elementary step SiH$_{3}$OC(CF$_{3}$)(CHC(CF$_{3}$)(O))* → SiH$_{2}$OC(CF$_{3}$)(CHC(CF$_{3}$)(O))* + H* over the Ir(111) slab / optB88-vdW//rev-vdW-DF2 (remark: the same calculation in rev-vdW-DF2 missed its lab check; the path may rise further; it probably has a faster way to split; only an estimate, as no saddle converged) / forward barrier E$_{a}$,fwd, referenced to the adsorbed reactant: 0.08 eV / transition-state energy relative to the gas-phase reactant: -0.24 eV
ordered In$_{0.125}$Al$_{0.875}$N (Cm, #8), Ni$_{Al}$ center, atomically ordered alloy, substitution at the 2a Wyckoff site, 4 neighbouring N atoms, average site–N distance 1.91 Å / HSE06 (remark: this method missed its lab check on levels) / emission linewidth at room temperature for electron capture by the 0 charge state: 0.57 eV
amorphous InGaZnO$_{4}$ cooled from the melt at 3 K/ps, In atom (bonded to 5 O; 3.51 Å from the defect) at interstitial H (charge -1; as a hydroxyl; nearest metals In at 2.5 Å, In at 2.5 Å, In at 2.7 Å, Zn at 2.8 Å and Zn at 2.8 Å) / HSE06 on r2SCAN geometries (remark: such values missed their lab check, which had only other elements; a learned potential made the glass; it may ionize in a larger cell; metals trap two of the electrons, and in HSE06 such forms are almost never as stable as charge +1; includes a lasting rearrangement of the glass; the sign means little, as η is near 1) / ¹¹⁵In C_Q: 318 MHz
initially bare cubic TaN(100), after replacing 1.3 N per nm² by 3 F each, 0.77 nm² cell / rev-vdW-DF2//r2SCAN+rVV10 (remark: r2SCAN+rVV10's magnetism here may be an artefact; the starting surface has a lower form) / work function: 4.75 eV / work function change relative to the unmodified surface: 1.23 eV
gas-phase dissociation Mo(iPrCp)2H → Mo(iPrCp)2 + H / B2GP-PLYP-D3(BJ)//ωB97X-D3(BJ) (remark: not checked against measurements) / BDE at 0 K: 2.70 eV
the reaction CHCHCHC* → CCHCHC* + H* on Al-terminated θ-CuAl2(001) / harmonic transition-state theory on r2SCAN+rVV10//rev-vdW-DF2 (remark: the same calculation in rev-vdW-DF2 missed its lab check on barriers) / log10 k$_{f}$(200 °C) in s⁻¹: -0.9 / log10 k$_{f}$(300 °C) in s⁻¹: 1.6 / log10 k$_{f}$(400 °C) in s⁻¹: 3.4 / log10 of the backward rate constant in site⁻¹ s⁻¹ at 300 °C and unit coverages: 7.3
Si(111) with a full monolayer of H, one bound to each top Si atom, O atom (in C2H5O2; bonded to C, and to Si of the surface) of reacted acetic acid (turned into C2H5O2 (with H from the slab, on Si)), surface coverage 0.87 nm⁻² / HSE06 ΔSCF on r2SCAN+rVV10 geometries (remark: other products may be lower) / O 1s XPS binding energy referred to the vacuum level of the surface before adsorption and calibrated to a single measured peak: 536.36 eV
AlBr* -> Al* + Br* on Al/Sc-terminated Al$_{3}$Sc (111) / optB88-vdW//rev-vdW-DF2 (remark: this method puts whole depositions too far uphill) / reaction energy for separately adsorbed reactants and products: -0.16 eV
bare (110)-oriented tungsten surface, ordered monolayer of the alcohol C12H26O (R-OH → RO* + ½ H2, R = dodecyl) / rev-vdW-DF2 (remark: not checked against measurements; a small difference, which magnifies errors) / ΔE$_{rxn}$ per additional molecule for a coverage change from 3.54 to 4.04 nm⁻² (exothermic if negative): -2.2 eV / ΔE$_{rxn}$ per additional molecule for a coverage change from 4.04 to 4.72 nm⁻² (exothermic if negative): -2.2 eV
free-standing (11-20) film of 5 cation layers cut from hexagonal (P-3m1) La2O3, clean slab, indexed to a 3.9 × 3.9 × 6.1 Å bulk cell / one-shot HSE06 on r2SCAN+rVV10 orbitals and geometries (remark: not checked against measurements; the k-mesh can miss a band edge) / ionisation energy I (mean of top and bottom faces): 4.79 eV / χ (mean of both faces): 0.87 eV / calculated bandgap energy (counting any surface states): 3.92 eV
the gas-phase dissociative ionization e⁻ + SH(NEtMe) → S(NEtMe) + H⁺ + 2 e⁻ / PBE0-D3(BJ)//ωB97X-D3(BJ) (remark: not checked against measurements) / 0 K thermochemical threshold energy: 16.42 eV
bromellite (BeO), Zn$_{Be}$ center / r2SCAN / Bader charge on Zn for defect charge state q = 0: 1.30 e / Bader charge on Zn for defect charge state q = -2: 0.08 e
gas-phase reaction SiMe3(NMe2) + H2O → SiMe3(OH) + HNMe2 / transition-state theory on CCSD(T)//PBE0-D3(BJ) (remark: not checked against measurements; the barrier from the reactants' complex may be much higher) / log10 of the rate per molecule in s⁻¹ at a co-reactant partial pressure of 100 Pa and 200 °C: -7.6 / log10 of the rate per molecule in s⁻¹ at a co-reactant partial pressure of 100 Pa and 300 °C: -5.9 / log10 of the rate per molecule in s⁻¹ at a co-reactant partial pressure of 100 Pa and 400 °C: -4.8
gaseous MoF4⁻, quartet, anion of: molybdenum tetrafluoride / r2SCAN-D4//ωB97X-D3(BJ) (remark: the doublet is spin-contaminated, so the true gap may differ much) / electronic energy difference E(doublet) − E(quartet): 0.37 eV
Co6 cluster on Ti(0001), lowest total energy among the structures sampled, no cluster-surface reaction / r2SCAN+rVV10 (remark: this method missed its lab check; a larger cell may hold a lower, longer shape; the slab's magnetism may be an artefact; its magnetic state differs between methods; the reference is hcp Co, though this method puts fcc lower) / ΔE per atom relative to bulk metal: 0.37 eV
cubic Y$_{2}$O$_{3}$ (Ia-3, #206), H$_{i}$ center, charge -1, C3 symmetry, local vibrational mode: the highest of 2, 2-fold degenerate / r2SCAN / vibrational frequency in the harmonic approximation: 1135 cm⁻¹ / harmonic vibrational frequency ω calculated with the smaller number of displacements used for comparing DFT functionals: 1137 cm⁻¹ / harmonic LVM frequency ω after D-for-H substitution at the defect: 815 cm⁻¹
zinc-blende Ge$_{0.5}$Si$_{0.5}$, B$_{i}$ center, ordered structure, +1 charge state, defect concentration 1×10²⁰ cm⁻³, electron-phonon scattering neglected / HSE06 (partly with r2SCAN force constants) + T-matrix and Boltzmann transport (remark: the same calculation in r2SCAN missed its lab check on dopants that give free carriers; from a small supercell, whose images affect the defect strongly; the real, disordered material conducts heat much less well) / relative reduction in κ$_{ph}$ (300 K): 37 % / defect contribution to the thermal resistivity at room temperature: 4.4 m K/kW
amorphous In-Ga mixed oxide with a molar In-to-Ga ratio of 1:2, In atom (bonded to 5 O; 3.93 Å from the defect) at an O vacancy (charge +2; the missing O was bonded to 1 In and 2 Ga; nearest metals Ga at 2.1 Å, In at 2.1 Å, Ga at 2.2 Å, Ga at 2.6 Å and Ga at 3.4 Å) / r2SCAN (remark: such values missed their lab check, which had only other elements; a learned potential made the glass; includes a lasting rearrangement of the glass) / ¹¹⁵In C_Q: -215 MHz / electric-field-gradient (EFG) asymmetry η: 0.66
IrZr (Cmcm, #63), (100)-oriented single crystal, current direction [001], completely diffuse boundary scattering at the surfaces / r2SCAN + a Boltzmann size-effect model (remark: not checked against measurements; its bulk resistivity comes from a calculation that missed its lab check) / resistivity at 295 K for a film thickness of 5 nm: 33.9 μΩ·cm / resistivity at 295 K for a film thickness of 10 nm: 24.8 μΩ·cm / resistivity at 295 K for a film thickness of 20 nm: 19.7 μΩ·cm
free-standing (001) slab of monoclinic (P21/c) HfO$_{2}$ with 6 cation layers, +1.5% in-plane biaxial strain, unpassivated / r2SCAN+rVV10 (remark: not checked against measurements) / in-plane stress along the 5.16 Å cell edge in the bulk crystal at the same strain (tensile positive): 6.13 GPa / in-plane normal stress of the equally strained bulk transverse to the 5.16 Å lattice vector (positive in tension): 7.18 GPa / in-plane shear stress along the 5.16 Å cell axis (absolute value, bulk reference at the same strain): 0.00 GPa / σ$_{surf}$ along the 5.16 Å cell vector (tension-positive convention): 2.47 N/m / surface stress component perpendicular to the 5.16 Å axis (positive in tension): 2.67 N/m / shear surface stress abs(f$_{12}$) (axis 1 along the 5.16 Å lattice vector): 5.74 N/m
GaP (F-43m), Be on Ga's site at the intrinsic stacking fault on (111), charge -1, relative to its site in the bulk on the polar fault's lower-energy side / PBEsol on rescaled r2SCAN geometries (VASP) (remark: not checked against measurements; uncertain by about 0.005 eV from the potential step across the fault) / site energy ΔE in a hexagonal (h) stacking environment, 0.4 Å from the centre of the planar defect towards the cation-terminated face: 0.041 eV / E$_{site}$ (hexagonal stacking, 2.8 Å from the fault midplane toward the anion face): 0.034 eV / site energy at 5.9 Å from the fault center toward the anion face (cubic stacking): 0.005 eV
otherwise clean (2×1)-Si(001) with a lone Sn atom right below the active site, reaction Cl* + H* → HCl(g) (recombinative desorption) at neighbouring atoms of two dimers in one row (Si-Cl and Si-H), surface cell area 2.36 nm² / rev-vdW-DF2//r2SCAN+rVV10 (remark: not checked against measurements) / E$_{rxn}$ to fully separated products: 2.19 eV
reaction H$_{2}$O + SiH$_{2}$Br(SiH$_{3}$) → HBr + SiH$_{2}$(OH)(SiH$_{3}$) in aqueous solution, undissociated species, c = 1 mol/L, pure H2O as implicit solvent only / PBE0-D3(BJ)/SMD//B3LYP-D4 (remark: checked against only a few measurements) / change in Gibbs energy on reaction at 25 °C: 19.7 kJ mol⁻¹
helium–gallium neutral-atom pair in isolation, sign convention: + for a positive Ga end, state: lowest found / scalar-relativistic r2SCAN / dipole moment function μ(R) at R = 0.7 Å: -3.13 D / dipole moment function μ(R) at R = 0.8 Å: -3.14 D / dipole moment function μ(R) at R = 0.9 Å: -3.04 D / dipole moment function μ(R) at R = 1 Å: -2.89 D / dipole moment function μ(R) at R = 1.1 Å: -2.69 D / dipole moment function μ(R) at R = 1.2 Å: -2.47 D